{"formula": "amorphous HfO2 with 6.7 OH per nm²", "case": "reaction [CH3S]* + HfCp(NMe2)3 → NMe2* + [CH3S]Hf(C5H5)(NMe2)2 (HfCp(NMe2)3 = (cyclopentadienyl)tris(dimethylamido)hafnium) at a full inhibitor layer of methanethiol (bound by MeSH + OH* → CH3S* + H2O; 3.3 per nm²), less one molecule per cell,, 1.19 nm² cell", "xc": "r²SCAN+rVV10", "remark": "one patch of a glass that a learned potential made", "Bader charge of the reacting S atom at the transition state [e]": -0.65, "Bader charge of the reacting N atom at the transition state [e]": -1.24}